Simulation summary

Ru2PtPdNi4 (Pmm2, No. 25), biaxial ε∥ = +1%, (010) plane | GGA-PBEsol | cell volume per atom 12.4 A^3/atom
hexagonal lanthanum sesquioxide, (11-20) plane strained biaxially by +2%, remaining dimensions unchanged | GGA-PBEsol | strain energy 9.330 meV/atom | average of the two in-plane principal stresses (tension taken as positive) 4.782 GPa